Crystal	Symmetry	Theory	Volume per atom [Å³ per atom]
trigonal K2CdSnBi2	No. 156	HSE06	41